[RPBE] Cu8As [Cmcm], (010) surface (remark: on the Cu side of (010), next to Cu, at a higher saddle than the lowest, with the bond at 1.66 Å): RPBE energy of the O2 dissociation transition state relative to the gas-phase molecule and clean surface = -0.316 eV